Compound; Symmetry; Case; Functional; Electron affinity χ [eV]
scheelite-type KTcO₄; -; (001) facet, film 6.3 angstroms in thickness; DFT-r2SCAN; 4.01
K₂BeO₂; P2₁/c, no. 14; (010) facet, film 8.6 angstroms in thickness; HSEsol; 1.14
In2TeS4; I4/m; (100) surface, 14.5 Å film; HLE17; 5.67
CaBiO2I; Cmcm; (110) surface, 10.5 Å film; DFT-HSE06; 1.94
Hf₄ZrSe₁₀; C2/m, no. 12; 2D sheet, 2-layer stack; MS2; 5.09
Rb₅Au₃O₂; Pbam, no. 55; (100) facet, film 14.6 angstroms in thickness; AM05; 1.70
CuCoS₂; R3̄m, no. 166; (112̄0) facet, film 11.6 angstroms in thickness; DFT-HSE06; 4.84
AcOCl; P4/nmm; (100) surface, 8.4 Å film; DFT-r2SCAN; 1.06
HfTiPt2Se8; -; Nb substituting for Pt (site 1 of 2) in a sheet, 1 in 4; AM05; 4.91
Ti₂GeO₆; C2/c, no. 15; (110) facet, film 7.7 angstroms in thickness; HSEsol; 3.93
In3Ga3S2Te4; Cm; sheet, 2 layers; HSE06+D3; 3.79
Cs₃RbNa₂As₂; P3m1, no. 156; (112̄0) facet, film 10.8 angstroms in thickness; DFT-r2SCAN; 2.01